{"compound": "gas-phase reaction Ti(NHtBu)(OMe)3 → Ti(OMe)3 + NHtBu", "method": "PBE0-D3(BJ)", "Ti-N bond length to the leaving ligand in the reactant [angstrom]": 1.889, "cumulative Wiberg-Mayer bond order of the leaving ligand to the remaining fragment": 1.02, "reciprocal of the compliance constant of the bond that breaks [N/m]": 319, "total Bader charge of the departing ligand in the reactant complex [e]": -0.50, "ΔE_elec for dissociation into unrelaxed fragments [kJ/mol]": 374}
{"compound": "gas-phase reaction Ti(NMe2)3(NSi2H6) → Ti(NMe2)3 + NSi2H6", "system": "NSi2H6: disilylamido", "method": "PBE0-D3(BJ)", "Ti-N bond length to the leaving ligand in the reactant [angstrom]": 1.939, "cumulative Wiberg-Mayer bond order of the leaving ligand to the remaining fragment": 0.82, "reciprocal of the compliance constant of the bond that breaks [N/m]": 239, "total Bader charge of the departing ligand in the reactant complex [e]": -0.62, "ΔE_elec for dissociation into unrelaxed fragments [kJ/mol]": 462}
{"compound": "the gas-phase reaction Ti(NMe2)3(Me-amd) → Ti(NMe2)2(Me-amd) + NMe2", "system": "Me-amd: N,N'-dimethylacetamidinato", "method": "PBE0-D3(BJ)", "Ti-N bond length to the leaving ligand in the reactant [angstrom]": 1.922, "cumulative Wiberg-Mayer bond order of the leaving ligand to the remaining fragment": 0.93, "reciprocal of the compliance constant of the bond that breaks [N/m]": 271, "total Bader charge of the departing ligand in the reactant complex [e]": -0.52, "ΔE_elec for dissociation into unrelaxed fragments [kJ/mol]": 329}
{"compound": "gas-phase reaction Ti(OMe)4(NHMe2) → Ti(OMe)4 + HNMe2", "method": "PBE0-D3(BJ)", "Ti-N bond length to the leaving ligand in the reactant [angstrom]": 2.330, "cumulative Wiberg-Mayer bond order of the leaving ligand to the remaining fragment": 0.24, "reciprocal of the compliance constant of the bond that breaks [N/m]": 70, "total Bader charge of the departing ligand in the reactant complex [e]": 0.08, "ΔE_elec for dissociation into unrelaxed fragments [kJ/mol]": 102}
{"compound": "gas-phase reaction TiCp(NEtMe)3 → TiCp(NEtMe)2 + NEtMe", "method": "PBE0-D3(BJ)", "Ti-N bond length to the leaving ligand in the reactant [angstrom]": 1.934, "cumulative Wiberg-Mayer bond order of the leaving ligand to the remaining fragment": 0.94, "reciprocal of the compliance constant of the bond that breaks [N/m]": 269, "total Bader charge of the departing ligand in the reactant complex [e]": -0.53, "ΔE_elec for dissociation into unrelaxed fragments [kJ/mol]": 329}
{"compound": "gas-phase reaction Ti(CF3)(NMe2)3 → Ti(CF3)(NMe2)2 + NMe2", "method": "PBE0-D3(BJ)", "Ti-N bond length to the leaving ligand in the reactant [angstrom]": 1.874, "cumulative Wiberg-Mayer bond order of the leaving ligand to the remaining fragment": 1.06, "reciprocal of the compliance constant of the bond that breaks [N/m]": 333, "total Bader charge of the departing ligand in the reactant complex [e]": -0.46, "ΔE_elec for dissociation into unrelaxed fragments [kJ/mol]": 374}
{"compound": "gas-phase reaction Ti(NHMe)4 → Ti(NHMe)3 + NHMe", "method": "PBE0-D3(BJ)", "Ti-N bond length to the leaving ligand in the reactant [angstrom]": 1.902, "cumulative Wiberg-Mayer bond order of the leaving ligand to the remaining fragment": 0.97, "reciprocal of the compliance constant of the bond that breaks [N/m]": 302, "total Bader charge of the departing ligand in the reactant complex [e]": -0.54, "ΔE_elec for dissociation into unrelaxed fragments [kJ/mol]": 384}
{"compound": "the gas-phase reaction Ti(NHMe)(OMe)3 → Ti(OMe)3 + NHMe", "method": "PBE0-D3(BJ)", "Ti-N bond length to the leaving ligand in the reactant [angstrom]": 1.885, "cumulative Wiberg-Mayer bond order of the leaving ligand to the remaining fragment": 1.03, "reciprocal of the compliance constant of the bond that breaks [N/m]": 331, "total Bader charge of the departing ligand in the reactant complex [e]": -0.50, "ΔE_elec for dissociation into unrelaxed fragments [kJ/mol]": 364}